Calculated properties

Calculations on the (100) surface of SrMg2InGe (I4mm) (9.1 Å film) with r2SCAN+SOC yield a work function of 3.4 eV. With rVV10, we obtain for a two-dimensional crystal of CrTa$_2$Se$_6$ (C2/m) (1 layer) a work function of 5.0 eV. With HSE06, we obtain for a slab model of the (110) surface of CuWTa$_2$ (about 9 Å thick, with Rh for the outermost Cu) a work function of 4.8 eV. Calculations on a sheet of HfVS2Te2 (P2/m) (1 layer) with LDA yield a work function of 5.3 eV. Calculations on the (10-10) surface of Sc3Pd2In3 (P-62m) (12.8 Å film) with optB88-vdW yield a work function of 3.8 eV. With r2SCAN, we obtain for Nb$_5$Ta$_2$(1 1 0) (I4/mmm) (6.9 Å film) a work function of 4.7 eV. Calculations on Fe$_4$YAs$_2$(1 0 0) (P4$_2$/mnm) (3.6 Å film) with HSE06 (remark: doubtful) yield a work function of 4.3 eV. With PBEsol, we obtain for Zn$_2$MgO$_3$(11$\bar{2}$0) (P$\bar{3}$m1) (4.5 Å film) (remark: doubtful) a work function of 4.6 eV. With PBEsol, we obtain for Ir$_2$CaO$_6$(11$\bar{2}$0) (P$\bar{3}$1m) (5.2 Å film) (remark: doubtful) a work function of 5.6 eV. With BEEF-vdW, we obtain for a slab model of the (001) surface of Zn$_3$Cu$_2$Au$_4$ (about 12 Å thick (on the ordered crystal's own axes)) a work function of 4.8 eV. With BLYP, we obtain for the (110) surface of ScHfCu (I4mm) (8.9 Å film) a work function of 2.5 eV. Calculations on Hf$_3$N(10$\bar{1}$0) (R$\bar{3}$c) (8.0 Å film) with r2SCAN yield a work function of 3.2 eV.